Simulation summary

r²SCAN run on Cu2Y2Sn2As3P [Cm, #8] finished: energy of formation = -0.69 eV/atom